DFT results

## Ga2AlP3 (C2221)
DFT-PBEsol results
computed minimum direct band gap: 1.483 eV